With PBEsol on HSE06 geometries, we obtain for the complex formed by a Si vacancy and a C-on-Si antisite in zinc-blende SiC (3C polytype, charge -1, spin 3/2, about Cs symmetry, nucleus: Si with 4 C at 1.83 to 1.91 Å, 5.13 Å from the atom with the most spin) (remark: the isotropic part lacks core polarization) an isotropic ²⁹Si hyperfine coupling a of 6.42 MHz and an axial ²⁹Si hyperfine coupling b (A∥ = a + 2b) of 0.03 MHz.